## NiO₈Cl₂, freestanding sheet
GGA-PBE results
electron affinity: 6.11 eV